Computed values

- germanium-I, V_{Ge}, at the experimental lattice parameters, charge state -4: r²SCAN (remark: such values missed their lab check; one k-point can split like atoms by about 0.3 eV) initial-state shift in Ge 2p core-electron binding energy (ΔCEBE) from its perfect-crystal value, for a single atom 1.8 Å from the defect center -1.09 eV, initial-state contribution to the Ge 2p XPS binding-energy shift from the pristine crystal, averaged over 3 atoms 2.0 Å from the defect centre -1.25 eV, initial-state contribution to the Ge 2p XPS binding-energy shift from the pristine crystal, averaged over 3 atoms 3.8 Å from the defect centre -0.90 eV, initial-state contribution to the Ge 2p XPS binding-energy shift from the pristine crystal, averaged over 9 atoms 3.9 Å from the defect centre -0.89 eV
- α-quartz germanium dioxide (No. 152), S_{O}, charge state 0: r²SCAN (remark: such values missed their lab check) initial-state contribution to the Ge 2p XPS binding-energy shift from the pristine crystal, averaged over 2 atoms 2.2 Å from the defect centre 0.12 eV, initial-state ΔBE(O 1s) w.r.t. perfect crystal (one atom at r = 3.0 Å from defect center, 3rd highest value of 3 site types at this r) -0.17 eV, oxygen 1s initial-state chemical shift in binding energy, referenced to the perfect lattice, for the atom with the 2nd highest value among 3 distinct kinds lying 3.0 Å from the centre of the defect -0.09 eV, O 1s binding energy shift from the defect-free crystal in the initial-state approximation, for one atom 3.0 Å from the defect centre (highest value of 3 site types at this distance) 0.00 eV, average initial-state O 1s core-level shift (CLS, binding-energy scale) from pristine bulk for 2 atoms in the shell 3.1 Å from the defect center, lower in value of the shell's 2 environments -0.08 eV, initial-state O 1s core-level binding energy shift relative to the pristine crystal for an atom 3.1 Å from the defect center (higher value of 2 inequivalent site types at that distance) 0.03 eV
- zinc-blende Si0.5Ge0.5, (B_{Ge} + O_{i}) complex, ordered alloy, charge state -1: r²SCAN (remark: such values missed their lab check; one k-point can split like atoms by about 0.3 eV) initial-state contribution to the Ge 2p XPS binding-energy shift from the pristine crystal, averaged over 3 atoms 3.7 Å from the defect centre -0.43 eV, initial-state contribution to the Ge 2p XPS binding-energy shift from the pristine crystal, averaged over 4 atoms 3.8 Å from the defect centre -0.23 eV, initial-state contribution to the Ge 2p XPS binding-energy shift from the pristine crystal, averaged over 3 atoms 4.3 Å from the defect centre -0.38 eV